| formula | space group | case | theory | Seebeck coefficient at 900 K and a hole concentration of 10¹⁹ cm⁻³ in the constant relaxation time approximation [μV K⁻¹] | conductivity mass of holes (p = 10¹⁹ cm⁻³, T = 900 K) [mₑ] | complexity factor at 900 K under 10¹⁹ cm⁻³ hole doping | p-type PF_max (900 K, τ = 10 fs) [μW/(cm K²)] | maximum p-type power factor along the best axis at 900 K (τ = 10 fs) [μW/(cm K²)] | thermoelectric power factor (PF) anisotropy ratio, best/worst axis, with hole doping optimised for the best axis (T = 900 K) |
|---|---|---|---|---|---|---|---|---|---|
| hexagonal Y3CuSnSe7 | P6_3 | temperature: 900, bands: hse06, doping: 19 | Boltzmann transport at a constant relaxation time (r2SCAN's bands fitted to HSE06's, with spin-orbit coupling) | 461 | 1.53 | 0.7 | 15.9 | 19.8 | 2.0 |